formula  space group  system  theory  mean distance from Zn to its 4 nearest neighbours [Å]
ZnMgSi  Pmmn  superlattice with a 2 + 2 repeat  DFT-PBEsol  2.571